Task: estimate the ωB97X-D3(BJ) result for gaseous GeCl3(NiPr2)⁺ (doublet, cation of: trichloro(diisopropylamino)germane).
Answer: zero point energy (ZPE) 5.471 eV

Q: What does ωB97X-D3(BJ) give for gaseous TeBr2⁺ (doublet, cation of: tellurium dibromide)?
A: The zero point energy (ZPE) is 0.045 eV.

Q: What does ωB97X-D3(BJ) give for gaseous W(OH)⁺ (quintet, cation of: hydroxotungsten)?
A: The zero point energy (ZPE) is 0.325 eV.

Task: estimate the ωB97X-D3(BJ) result for gaseous GeMe2Br2⁺ (doublet, cation of: dibromodimethylgermane).
Answer: zero point energy (ZPE) 2.067 eV

Task: estimate the ωB97X-D3(BJ) result for gaseous OsCp⁻ (triplet, anion of: (cyclopentadienyl)osmium) (remark: a ground state's spin is unsure).
Answer: zero point energy (ZPE) 2.207 eV

Q: What does ωB97X-D3(BJ) give for gaseous In(NEtMe)2⁺ (singlet, cation of: bis(ethylmethylamido)indium) (remark: the ion is at best metastable)?
A: The zero point energy (ZPE) is 6.031 eV.

Task: estimate the ωB97X-D3(BJ) result for gaseous SiMe2(iBu)⁻ (singlet, anion of: isobutyldimethylsilicon).
Answer: zero point energy (ZPE) 5.279 eV

Q: What does ωB97X-D3(BJ) give for gaseous SbCl⁺ (doublet, cation of: antimony monochloride)?
A: The zero point energy (ZPE) is 0.029 eV and the ω$_e$ is 470 cm⁻¹.

Task: estimate the ωB97X-D3(BJ) result for gaseous Ni(MeCp)(OH)⁺ (doublet, cation of: hydroxo(methylcyclopentadienyl)nickel).
Answer: zero point energy (ZPE) 3.397 eV

Task: estimate the ωB97X-D3(BJ) result for gaseous HfEtCl2 (name: dichloro(ethyl)hafnium).
Answer: zero point energy (ZPE) 1.776 eV

Task: estimate the ωB97X-D3(BJ) result for gaseous Al(OH2)⁺ (singlet, cation of: aquaaluminium).
Answer: zero point energy (ZPE) 0.643 eV

Task: estimate the ωB97X-D3(BJ) result for gaseous Cu(nacnac)(PH3)⁺ (doublet, cation of: (N,N'-dimethyl-2,4-pentanediiminato)(phosphine)copper).
Answer: zero point energy (ZPE) 6.021 eV